{"compound": "beta-silver gallium oxide", "method": "rSCAN", "electron effective mass [m₀]": 0.23}
{"compound": "cubic potassium cadmium fluoride", "system": "in the RbCdF3 lattice", "method": "MS-B86bl", "electron effective mass [m₀]": 0.46}
{"compound": "NaLaTi2O6", "space_group": "P4/mmm", "system": "-1% biaxial strain in the (100) plane", "method": "DFT (PBEsol)", "remark": "doubtful", "electron effective mass [m₀]": 0.59}
{"compound": "orthorhombic BaSrHfS4", "space_group": "Cmmm", "system": "(001) biaxial strain, ε = +1%", "method": "r2SCAN+SOC", "remark": "doubtful", "electron effective mass [m₀]": 0.27}
{"compound": "monoclinic ordered In0.75Ga0.25S", "space_group": "Cm", "system": "(100) biaxial strain, ε = -2%", "method": "r2SCAN+D3(BJ)", "electron effective mass [m₀]": 0.21}
{"compound": "chalcopyrite CuAlSe2", "space_group": "I-42d", "system": "+0.5% uniaxial strain along [001]", "method": "DFT (PBEsol)", "electron effective mass [m₀]": 0.11}
{"compound": "rhombohedral Cs3Rb2CuSbP", "space_group": "R3m", "method": "r2SCAN meta-GGA", "electron effective mass [m₀]": 0.24}
{"compound": "orthorhombic CSe", "space_group": "Pnma", "method": "PBEsol+D3(BJ)", "remark": "doubtful", "electron effective mass [m₀]": 1.47}